DFT-LDA gives CsSb2Se4 [P-1] a conduction-band effective mass of 0.53 m_0.

DFT-LDA predicts that a sheet of YCl3 has a conduction-band effective mass of 1.47 m_0.

GGA-PBE predicts that ordered Sn0.5Si0.5O2 [P21] (under uniaxial strain of -0.75% in the [001] direction) has a conduction-band effective mass of 0.62 m_0.

DFT-LDA gives silica (SiO2) [Fddd] a conduction-band effective mass of 0.52 m_0. As measured, SiO2 (amorphous) has an electron mass of 0.5 m_e (film, tunnelling effective mass, thermally grown thin oxide, Fowler-Nordheim tunnelling).

GGA-PBEsol predicts that Bi4PO4I [C2/m] (+0.75% (001) biaxial strain) (remark: doubtful: the gap is so narrow that the bands may be inverted) has a conduction-band effective mass of 0.13 m_0.

GGA-PBEsol predicts that Zn2HfSnO6 [P21/c] (-1.5% biaxial strain in the (010) plane) has a conduction-band effective mass of 0.27 m_0.

GLLB-SC predicts that GeBi3SbTe7 [P3m1] has a conduction-band effective mass of 0.15 m_0.

rev-vdW-DF2 gives Sc2GeSb2Se7 [P-3m1] a conduction-band effective mass of 0.29 m_0.

GGA-PBE predicts that ordered CdSe0.4Te0.6 [Cm] has a conduction-band effective mass of 0.05 m_0.

GLLB-SC predicts that ordered Ga0.8Al0.2As [Cm] (under uniaxial strain of +2% in the [010] direction) has a conduction-band effective mass of 0.04 m_0.

rVV10 predicts that RbKAl2Br8 [Cmmm] has a conduction-band effective mass of 0.31 m_0.

GLLB-SC predicts that germanium carbide (GeC) [R-3m] (remark: doubtful) has a conduction-band effective mass of 0.39 m_0.

DFT-LDA gives h-boron nitride [P63/mmc] (-3% (0001) biaxial strain) a conduction-band effective mass of 0.51 m_0.

revPBE gives ordered Ge0.1Si0.9 [I-4] (fixed SnSi9 cell) (remark: doubtful) a conduction-band effective mass of 0.27 m_0.

GGA-PBEsol gives TlSbZr2O6 [Amm2] a conduction-band effective mass of 0.37 m_0.

GLLB-SC predicts that Ga5AlP6 [P3m1] (+6.75% shear strain between [0001] and [1-100]) has a conduction-band effective mass of 0.40 m_0.

PBEsol+U predicts that BaCaHf2O6 [Amm2] has a conduction-band effective mass of 0.70 m_0.

DFT-LDA predicts that TiSiC2 [P3m1] (+2% (0001) biaxial strain) has a conduction-band effective mass of 0.81 m_0.

GGA-PBE gives an isolated sheet of ordered Hf0.5Zr0.5S2 (remark: doubtful) a conduction-band effective mass of 0.44 m_0.

revTPSS gives ordered GaP0.5As0.5 [P-4m2] a conduction-band effective mass of 0.08 m_0.

GGA-PBE gives Zn6SSe5 [P3m1] a conduction-band effective mass of 0.11 m_0.

DFT-LDA predicts that ordered Ga0.5Al0.5N [P3m1] has a conduction-band effective mass of 0.27 m_0.

GGA-PBE gives KRbSn2I6 [P4/mmm] a conduction-band effective mass of 0.09 m_0.

r2SCAN meta-GGA predicts that InGaSTe [Pm] (remark: doubtful: the k-points may have missed a band edge, or a crossing of bands) has a conduction-band effective mass of 0.38 m_0.

GGA-PBEsol predicts that PbSi2N4 [P21/m] has a conduction-band effective mass of 0.40 m_0.

GGA-PBE predicts that an isolated sheet of molybdenum disulfide (MoS2) (uniaxially strained by -1.5% along a shortest lattice vector) has a conduction-band effective mass of 0.48 m_0.

TPSS predicts that Sc2In2GaN5 [R3m] (+1.5% (0001) biaxial strain, out-of-plane dimension fixed) has a conduction-band effective mass of 0.19 m_0.

GGA-PBE predicts that ScCu2InO4 [P-3m1] has a conduction-band effective mass of 0.48 m_0.

rSCAN gives NaNS2 [Imm2] a conduction-band effective mass of 1.63 m_0.

GGA-PBEsol gives ordered Zr0.5Ti0.5O2 [I-4m2] a conduction-band effective mass of 0.73 m_0.

rVV10 gives hexagonal GST-147 (-2% (0001) biaxial strain) (remark: doubtful: the gap is so narrow that the bands may be inverted) a conduction-band effective mass of 0.10 m_0.

rev-vdW-DF2 gives Si2GeO6 [C2] a conduction-band effective mass of 0.52 m_0.